Computed values

r2SCAN run on Ti2V4In3C3 (C2/c, No. 15) finished: resistivity times mean free path along worst axis = 31.4 ×10⁻¹⁶ Ω m²
r2SCAN run on CoNi5 (P-6m2, No. 187) finished: resistivity times mean free path along worst axis = 8.93 ×10⁻¹⁶ Ω m², spin polarisation of current = 42 %
r2SCAN run on Ca2Pt2Ge (C2/c, No. 15) finished: resistivity times mean free path along worst axis = 37.4 ×10⁻¹⁶ Ω m²
r2SCAN run on BaRh5As3 (Cmcm, No. 63) finished: resistivity times mean free path along worst axis = 40.6 ×10⁻¹⁶ Ω m²
r2SCAN run on Ba2Ag4SbAs3 (P-4m2, No. 115) finished: resistivity times mean free path along worst axis = 149 ×10⁻¹⁶ Ω m²
r2SCAN run on Zr4SiAs (P4/mcc) finished: resistivity times mean free path along worst axis = 63.2 ×10⁻¹⁶ Ω m²
r2SCAN run on Ba2Rh4Sn3Bi (P-4m2, No. 115) finished: resistivity times mean free path along worst axis = 91.6 ×10⁻¹⁶ Ω m², spin polarisation of current = 9 %
r2SCAN run on Mg2HfRh4Ga (P4/mmm) finished: resistivity times mean free path along worst axis = 24.2 ×10⁻¹⁶ Ω m²